First-principles data

An O atom (neighbours Ga at 1.81 Å (which has 4 O), Zn at 1.95 Å (5 O), Zn at 2.06 Å (4 O); 2.44 Å from the defect) at an O vacancy with one H 2.9 Å away (charge -1; as H on metal; the missing O was bonded to 3 Ga; the metals nearest to the vacant site are Ga at 1.6 Å, Ga at 1.6 Å, Ga at 2.1 Å, Ga at 3.4 Å and Ga at 3.4 Å) in amorphous Ga-Zn oxide (Ga:Zn = 5:1) was studied in LAK on r2SCAN geometries (remark: such values missed their lab check; a learned potential made the glass; metals trap two of the electrons), where its ¹⁷O quadrupole coupling C_Q (eQV_zz/h) equals 4.32 MHz and its EFG asymmetry parameter η equals 0.66. Within HSE06 on r2SCAN geometries, an O atom (bonded to 3 In and 1 Ga; 2.53 Å from the defect) at an O vacancy (charge +2; the missing O was bonded to 2 In, 1 Ga and 1 Zn; nearest metals Zn at 2.2 Å, Ga at 2.3 Å, In at 2.5 Å, In at 2.5 Å and Ga at 3.2 Å) in non-crystalline In–Ga–Zn oxide with [In]:[Ga]:[Zn] = 4:1:1 (remark: such values missed their lab check; a learned potential made the glass; includes a lasting rearrangement of the glass) is found to have a ¹⁷O quadrupole coupling C_Q (eQV_zz/h) of 2.73 MHz. Within LAK on r2SCAN geometries, an O atom (bonded to 2 In and 2 Zn; 2.91 Å from the defect) at an O vacancy holding one H (charge +1; as H on metal; the missing O was bonded to 4 Zn; nearest metals Zn at 1.9 Å, Zn at 1.9 Å, Zn at 1.9 Å, Zn at 2.2 Å and Ga at 3.4 Å) in non-crystalline In–Ga–Zn oxide with [In]:[Ga]:[Zn] = 5:1:6 (remark: such values missed their lab check; a learned potential made the glass) is found to have a ¹⁷O quadrupole coupling C_Q (eQV_zz/h) of -1.69 MHz. An O atom (neighbours In at 2.08 Å (which has 5 O), In at 2.18 Å (5 O), In at 2.25 Å (4 O), In at 2.37 Å (5 O); 2.96 Å from the defect) at an O vacancy holding one H (charge +1; as H on metal; the missing O was bonded to 2 In and 1 Ga; nearest metals In at 1.8 Å, In at 2.2 Å, Ga at 2.8 Å, In at 3.2 Å and In at 3.6 Å) in non-crystalline In–Ga–Zn oxide with [In]:[Ga]:[Zn] = 10:1:1 was studied in r2SCAN (remark: such values missed their lab check; a learned potential made the glass), where its ¹⁷O quadrupole coupling C_Q (eQV_zz/h) equals 2.10 MHz and its EFG asymmetry parameter η equals 0.44. An O atom (bonded to 3 In and 1 Zn at 2.05 to 2.31 Å) in amorphous In-Zn-O with In:Zn = 1:1 (defect-free, quenched sample 7) was studied in HSE06 on r2SCAN geometries (remark: such values missed their lab check; a learned potential made the glass), where its ¹⁷O quadrupole coupling C_Q (eQV_zz/h) equals -2.09 MHz. Within r2SCAN, an O atom (bonded to 1 Ga and 2 Zn; to 1 Ga and 3 Zn without the defect; 2.82 Å from the defect) at an O vacancy holding two H (charge 0; as two H on metals; the missing O was bonded to 1 Ga and 3 Zn; nearest metals Ga at 1.8 Å, Zn at 2.0 Å, Zn at 2.7 Å, Zn at 2.8 Å and Zn at 3.1 Å) in amorphous Ga-Zn oxide (Ga:Zn = 1:5) (remark: such values missed their lab check; a learned potential made the glass) is found to have a ¹⁷O quadrupole coupling C_Q (eQV_zz/h) of 2.17 MHz and an EFG asymmetry parameter η of 0.71. Within HSE06 on r2SCAN geometries, an O atom (bonded to 2 In and 2 Zn; to 2 In and 1 Zn without the defect; 3.96 Å from the defect) at an O vacancy holding two H (charge +2; as one H on metal and a hydroxyl; the missing O was bonded to 2 In and 2 Zn; nearest metals Zn at 1.9 Å, In at 2.2 Å, In at 2.5 Å, Zn at 2.6 Å and Ga at 3.3 Å) in non-crystalline In–Ga–Zn oxide with [In]:[Ga]:[Zn] = 1:1:2 (remark: such values missed their lab check; a learned potential made the glass) is found to have a ¹⁷O quadrupole coupling C_Q (eQV_zz/h) of 2.17 MHz. Within r2SCAN, an O atom (bonded to 4 In; 3.62 Å from the defect) at an O vacancy holding one H (charge -1; as H on metal; the missing O was bonded to 4 In; nearest metals In at 1.7 Å, In at 2.3 Å, In at 2.4 Å, In at 2.7 Å and In at 3.2 Å) in amorphous In-Ga oxide (In:Ga = 3:1) (remark: such values missed their lab check; a learned potential made the glass; it may ionize in a larger cell; metals trap two of the electrons, and in HSE06 such forms are almost never as stable as charge +1) is found to have a ¹⁷O quadrupole coupling C_Q (eQV_zz/h) of 2.71 MHz and an EFG asymmetry parameter η of 0.29. An O atom (bonded to 4 In; 3.61 Å from the defect) at interstitial H (charge -1; as a hydroxyl; nearest metals In at 2.6 Å, In at 2.7 Å, In at 2.8 Å, In at 3.5 Å and In at 3.6 Å) in amorphous In2O3 was studied in LAK on r2SCAN geometries (remark: such values missed their lab check; a learned potential made the glass; the structure isn't a minimum in HSE06; it may ionize in a larger cell; metals trap two of the electrons, and in HSE06 such forms are almost never as stable as charge +1; includes a lasting rearrangement of the glass; the sign means little, as η is near 1), where its ¹⁷O quadrupole coupling C_Q (eQV_zz/h) equals -2.38 MHz. Within r2SCAN, an O atom (bonded to 1 In and 3 Ga; 3.93 Å from the defect) at an O vacancy with one H 3.6 Å away (charge -1; as H on metal; the missing O was bonded to 1 In and 2 Ga; the metals nearest to the vacant site are In at 1.5 Å, Ga at 1.7 Å, In at 2.5 Å, Ga at 3.0 Å and Ga at 3.3 Å) in amorphous In-Ga-O with In:Ga = 1:2 (remark: such values missed their lab check; a learned potential made the glass; metals trap two of the electrons, and in HSE06 such forms are almost never as stable as charge +1) is found to have a ¹⁷O quadrupole coupling C_Q (eQV_zz/h) of 2.78 MHz and an EFG asymmetry parameter η of 0.05. An O atom (bonded to 2 In and 1 Ga at 1.84 to 2.11 Å) in amorphous In-Ga-O with In:Ga = 1:1 (defect-free, quenched sample 7) was studied in r2SCAN (remark: such values missed their lab check; a learned potential made the glass), where its ¹⁷O quadrupole coupling C_Q (eQV_zz/h) equals 4.16 MHz and its EFG asymmetry parameter η equals 0.74. An O atom (bonded to 1 In, 1 Ga and 2 Zn; 2.98 Å from the defect) at an O vacancy with one H 3.0 Å away (charge -1; as H on metal; the missing O was bonded to 2 In and 1 Zn; the metals nearest to the vacant site are In at 1.4 Å, In at 2.4 Å, Zn at 2.6 Å, Ga at 3.1 Å and In at 3.7 Å) in low-density amorphous InGaZnO4 (4.75 g/cm³) was studied in LAK on r2SCAN geometries (remark: such values missed their lab check; a learned potential made the glass; metals trap two of the electrons, and in HSE06 such forms are almost never as stable as charge +1), where its ¹⁷O quadrupole coupling C_Q (eQV_zz/h) equals 2.22 MHz.